Calculated properties

We ran PET-MAD-S 1.6 (machine-learned potential) on MoNbAs4 in Cm, No. 8 and found that its volume is 17.8 A^3/atom.
We ran optB88-vdW on MoSTe in R3m, No. 160 and found that its volume is 22.1 A^3/atom.
We ran GGA-PBE on B2NAs in P3m1, No. 156 and found that its volume is 9.9 A^3/atom.
When WHfO5 in I4mm, No. 107 is calculated with PET-MAD-S 1.6 (machine-learned potential), the volume is 19.1 A^3/atom.
We ran GGA-PBEsol on Ti2BiNaO6 in R3, No. 146 (+0.8% uniaxial strain along [0001]) and found that its volume is 11.7 A^3/atom.
We ran PET-MAD-S 1.6 (machine-learned potential) on SnNiAg2 in P4/nmm, No. 129 (+2% biaxial strain in the (110) plane) and found that its volume is 16.9 A^3/atom.
We ran PET-OMat-S+D3(BJ) (machine-learned potential) on VCl2 in C2/m, No. 12 (-2% biaxial strain in the (001) plane) (remark: doubtful: it relaxed to a cell whose proportions differ from the given one's by over 8%) and found that its volume is 20.3 A^3/atom.
When Mo2VSc in P2/m, No. 10 (+1.5% biaxial strain in the (010) plane) is calculated with GGA-PBEsol, the volume is 15.9 A^3/atom.
We ran MACE-MPA-0 (machine-learned potential) on HfZrSi4 in Amm2 and found that its volume is 16.4 A^3/atom.
We ran GGA-PBEsol on Sr2HfZrO6 in Fm-3m and found that its volume is 13.9 A^3/atom.
When Ti8CN3 in P2/m, No. 10 (at 3 GPa) is calculated with GFN1-xTB (tight binding) (remark: doubtful: it relaxed to a cell whose proportions differ from the given one's by over 8%), the volume is 12.2 A^3/atom.
When GeTi2C2Sn in P3m1, No. 156 is calculated with GGA-PBE, the volume is 17.1 A^3/atom.